KHgF3 in Pm-3m; PET-MAD-S 1.6 (machine-learned potential); bulk modulus B0 61 GPa